DFT results

Q: What does PBE0-D3(BJ)//ωB97X-D3(BJ) give for gaseous WSF⁺ (triplet, cation of: fluorosulfidotungsten) (remark: the singlet is spin-contaminated, so the true gap is probably about twice this)?
A: The ΔE_elec(singlet − triplet) is 0.32 eV.